Zr3ScSi4(1 0 0) surface (space group Imm2), 7.6 Å thick film / PET-MAD-S 1.6 (machine-learned potential) / surface energy per unit area: 2.30 J/m²
ordered Sn0.5Ge0.5Te(1 1 0) surface (space group P4/mmm), 6.1 Å thick film / PET-MAD-S 1.6 (machine-learned potential) / surface energy per unit area: 0.12 J/m²
δ-titanium nitride(0 0 1) surface, 6.3 Å thick film / AM05 (remark: doubtful: it includes the strain energy of another functional's geometry) / surface energy per unit area: 1.46 J/m²
VNb3N4(11-20) surface (space group P-6m2), 5.8 Å thick film / PBEsol / surface energy per unit area: 2.80 J/m²
ZrGeSi (space group Fdd2), (010) surface, 11.4 Å film / LDA (remark: doubtful: it includes the strain energy of another functional's geometry) / surface energy per unit area: 1.87 J/m²
Cr2MoGe6(0 0 1) surface (space group C222), 6.7 Å thick film / r2SCAN (remark: doubtful) / surface energy per unit area: 1.39 J/m²
CdBaSbF(1 0 0) surface (space group P4/nmm), 7.0 Å thick film / PBE / surface energy per unit area: 0.49 J/m²
aluminum sulfide(0001) surface (space group R-3c), 8.2 Å thick film / PBEsol / surface energy per unit area: 0.15 J/m²
α-PbO2-type titanium dioxide(0 0 1) surface, 7.3 Å thick film / PBEsol / surface energy per unit area: 1.33 J/m²; vs measured: TiO2 (rutile, P42/mnm): mean surface energy = 2.2 J/m² (calorimetry)
AgSbTe2 (space group R-3m), (11-20) surface, 8.6 Å film / PBE (remark: doubtful: it includes the strain energy of another functional's geometry) / surface energy per unit area: 0.28 J/m²
Sc2InN3(0 1 0) surface (space group Immm), 6.8 Å thick film / LDA (remark: doubtful: it includes the strain energy of another functional's geometry) / surface energy per unit area: 1.31 J/m²
sodium yttrium chloride(11-20) surface (space group R-3), 3.5 Å thick film / PBEsol / surface energy per unit area: 0.22 J/m²